DFT results

compound	symmetry	case	theory	remark	ΔE_sub [eV]
two-layer pseudowollastonite (CaSiO3)	C2/c	Sn(Si) (site 1 of 2), 1 in every 6 substituted	DFT (PBEsol)	-	5.40
Cd5ZnSe3Te3	P3m1	Bi substituting for Te (site 2 of 3), 1 in 9	DFT (LDA)	doubtful: it includes the strain energy of another functional's geometry	1.97
zinc-blende BeS	F-43m	Ir substituting for Be, 1 in 27	rev-vdW-DF2	doubtful: it includes the strain energy of another functional's geometry	4.94
P1 S1 Sc4 Se2	P2/m	I(S), 1 in every 4 substituted	hybrid DFT (HSE06)	-	3.55
Al1 Ba2 Ga1	R3m	Cu(Ga), 1 in every 7 substituted	r2SCAN+SOC	doubtful: it includes the strain energy of another functional's geometry	1.26
β-V2O5	-	Pb(V) (4-fold site), 1 in every 8 substituted	vdW-DF2	doubtful: it includes the strain energy of another functional's geometry	7.94
Cl3 Ge1 K1	P2_1/m	Sb(Ge), 1 in every 6 substituted	DFT (LDA)	doubtful: it includes the strain energy of another functional's geometry	1.53
HfZrSn	P31m	Na substituting for Hf, 1 in 9	hybrid DFT (HSE06)	-	1.75